Calculated properties

According to PBEsol ΔSCF on r²SCAN+rVV10 geometries, a surface Hf atom (bonded to 5 O and F, and to Cl of the adsorbate; 3.4 Å below the adsorbate-free surface's top heavy atom) beside intact adsorbed ZrCl4 on a-HfO2 with F coverage of 6.7 nm⁻² (adsorbed at an areal density of 0.84/nm²) (remark: its lab check passed, but had no case like this; one small patch, and a learned potential made the glass; the surface is metastable, as it has a lower form; a bond of the surface opens; less sure for a transition metal in a compound) has a Hf 4f7/2 binding energy shift relative to the substrate peak of 0.54 eV.